DFT results

Ge dangling bond with three Ge back-bonds in the presence of added OH, near the HfO2/Ge(001) interface (interface 2 (lower Ge(001) face in contact with HfO2), 0.6 Å into the Ge) was studied in r2SCAN (remark: one site in one model; one charge is only metastable; a lower structure may be missing; the passivant also bonds to other atoms; the passivant doesn't stay bonded at the defect; the defect moves or rebonds away from this site; the same calculation in HSE06 missed its lab check), where its ε(-1/-2) − E_VBM, Ge equals 0.48 eV. Within HISS, H interstitial close to the Ge(111)/GeO2 interface (2.9 Å into Ge, measured from interface 1, 1 Ge bonds (q = +1), 1 Ge bonds (q = -1)) (remark: one site in one model; its depth differs with its charge; the same calculation in HSE06 missed its lab check) is found to have an ε(+1/0) − E_VBM, Ge of 0.38 eV. an intact Ge–Si bond near the interface between SiO2 and Ge(001) (site with 2 Ge, 1 O and 1 Si neighbors in amorphous SiO2, 0.2 Å away from interface 2) was studied in HISS (remark: one site in one model; one charge is only metastable; includes a wider rearrangement of the stack; the defect moves or rebonds away from this site; a lower state of another sort isn't counted; not converged with the cell's size; the same calculation in HSE06 missed its lab check), where its ε(+2/0) − E_VBM, Ge equals -0.05 eV. a germanium vacancy close to the Ge(001)/Al2O3 interface (0.6 Å into the Ge from interface 1, the upper (001) face of Ge against Al2O3, at a site bonded to 2 Ge + 2 O) was studied in HISS (remark: one site in one model; a metastable level in HSE06; the defect moves or rebonds away from this site; its rebonding leaves an atom further out short of a bond; not converged with the cell's size; the same calculation in HSE06 missed its lab check), where its ε(-3/-4) − E_VBM, Ge equals 0.60 eV.